According to LAK on r2SCAN geometries, ZnO (P63mc) with F on 2.08% of the O sites (8.8×10²⁰ cm⁻³) (periodic array of neutral dopants, at the undoped r2SCAN lattice, no spin-orbit coupling) (remark: not checked against measurements) has an EF − EC (undoped host with the same number of electrons in jellium) of 1.026 eV.